{"formula": "LaCuIn", "sg": "P-62m", "case": "(10-10) surface, 19.3 Å film", "xc": "BEEF-vdW", "work function Φ [eV]": 3.1}
{"formula": "NbTeI3", "sg": "P2/c", "case": "2D sheet, layer count 1", "xc": "rev-vdW-DF2", "conduction band minimum below the vacuum level [eV]": 4.7}